crystal  symmetry  system  method  remark  solution energy at the highest saddle (against bulk Ru) [eV]
tetragonal Ta  P42/mnm  Ru diffusing interstitially  DFT (r2SCAN)  not checked against measurements  3.36